Rh2AgZn3 (P4/mmm, tetragonal) by HSE06 hybrid DFT => theoretical E_gap 0.00 eV
SrCa4CdSe6 (C2/m, monoclinic), (010) in-plane biaxial strain of -3.6%, no out-of-plane cell relaxation by r²SCAN0 => theoretical E_gap 3.92 eV
KAg2PTe4 (I-42m, tetragonal) by DFT (PBEsol) => theoretical E_gap 0.00 eV
BaAg2SnS3Se (P1, triclinic) by HSE06 hybrid DFT => theoretical E_gap 1.32 eV
Ca2AgMg (Amm2, orthorhombic) by LDA+U => theoretical E_gap 0.00 eV
Ca6SnO8 (Fm-3m), at 1.5 GPa by HSE06 hybrid DFT => theoretical E_gap 4.96 eV
Sc2PSe (P4/mmm, tetragonal) by rev-vdW-DF2 => theoretical E_gap 0.00 eV
Ga2S2Te (I4_1md, tetragonal), ε_[100] = -1.5%, uniaxial by HSE06 hybrid DFT => theoretical E_gap 3.02 eV
Cs2SrOsO6 (Fm-3m, cubic) by r²SCAN+SOC => theoretical E_gap 1.30 eV
HfV3N2 (Amm2, orthorhombic) by PBEsol+DMFT => theoretical E_gap 0.00 eV
Mn2CoIn (P4mm) by HSE06 hybrid DFT (remark: doubtful: it relaxed to a cell whose proportions differ from the given one's by over 8%) => theoretical E_gap 0.00 eV
ScAgTe2 (R3m, rhombohedral) by GW (G₀W₀@r²SCAN) => theoretical E_gap 1.25 eV
AgAuI2 (P63/mmc), on the lattice of KAuI2 by r²SCAN0 => theoretical E_gap 3.23 eV
Y2ScInN4 (Pmmm), at 2.5 GPa by DD-RSH-CAM => theoretical E_gap 1.71 eV
WVC2 (Pmm2) by HSE06 hybrid DFT => theoretical E_gap 0.00 eV
LaNiCuSi (P-6m2) by SCAN => theoretical E_gap 0.00 eV
monoclinic RbCN by GW (G₀W₀@r²SCAN) => theoretical E_gap 9.25 eV
BaMg2SeS2 (Immm, orthorhombic), ε_[001] = -1.5%, uniaxial by r2SCAN meta-GGA => theoretical E_gap 2.24 eV
Cs3KAu2Bi2 (Pm) by HSE06 hybrid DFT => theoretical E_gap 1.23 eV
SiO2 (R32, rhombohedral), under an applied pressure of 5 GPa by r2SCAN meta-GGA => theoretical E_gap 6.31 eV; vs expt.: SiO2 (amorphous, fused silica) at ambient pressure: band gap = 9.0 eV (298 K)
Fr2K2OBr2 (I4/mmm, tetragonal) by DFT (PBEsol) => theoretical E_gap 1.09 eV
Mg3BN3 (P4/mmm, tetragonal), (001) in-plane biaxial strain of +1.6%, no out-of-plane cell relaxation by MS0 => theoretical E_gap 0.59 eV
CsRbNa2BrCl3 (Cm, monoclinic) by M11 => theoretical E_gap 9.64 eV
NbMoSi4 (C2/m, monoclinic) by r²SCAN+D3(BJ)-ATM => theoretical E_gap 0.00 eV